Computed values

Crystal & Case & Functional & Remark & Result \\
\hline
Zn on Hf's site near the interface of amorphous HfO2 on amorphous InGa3Zn2O8 & 1.3 Å into the amorphous HfO2 from interface 2, at a site bonded to 6 O & HISS & one site in one model; involves a charge at which the stack's own anions bond to each other; not converged with the cell's size; a broken-symmetry spin state; the same calculation in HSE06 missed its lab check & effective Hubbard correlation energy U of the defect at charge +1 -2.47 eV \\
reaction TiCpCl3* → TiCpCl2* + Cl* on Al-terminated γ-TiAl(110) precovered with 17.5 Al per nm² & 1.37 nm² cell & rev-vdW-DF2 & - & length of the breaking Ti-Cl bond in the transition state 2.77 Å; rigid-slab imaginary frequency at the first-order saddle point, given as a positive number 52 1/cm; net Bader charge on the adsorbate in the activated complex -1.44 e; ZPE(TS) − ZPE(reactant state) -0.01 eV \\
Pd at the coincidence-site interface joining Cu(001) to TiN(001) & one solute atom per 0.83 nm², matched at 13:9 surface cells, rotated by 33.7°, TiN strained by 1.5% and 1.5% & r2SCAN & not checked against measurements; an idealized interface, with no sites tried inside the TiN & E_seg,FS (solute, bulk Cu substitutional site to TiN fracture surface, negative if bound) 1.82 eV \\
elemental silicon & N–S defect pair (N_Si–S_Si), charge 0, spin 1/2, about C3v symmetry, nucleus: Si with 4 Si at 2.35 to 2.36 Å, 3.84 Å from the atom with the most spin, mean of 3 alike & HSE06 & the cell is far too small for this state; sensitive to the k-mesh; the isotropic part lacks core polarization & Fermi-contact hyperfine coupling a for silicon-29 -12.6 MHz; ²⁹Si dipolar hyperfine coupling T (A∥ = a_iso + 2T) -0.51 MHz \\